Calculated properties

* Mg-Ir-Pt-In compound Mg4IrPtIn2 in P-6m2, no. 187: vdW-DF3-opt1 V/N 19.2 A^3/atom
* Mn-Fe-Al compound Mn2Fe3Al3 in Pmmm, no. 47: r2SCAN formation enthalpy -0.23 eV atom⁻¹
* PdNi4Cu4In3 in P3m1, at 6 GPa: HSE06 calculated band gap 0.00 eV
* uranium rhodium phosphide (URhP2) in P4/nmm, no. 129: HSE06 calculated band gap 0.00 eV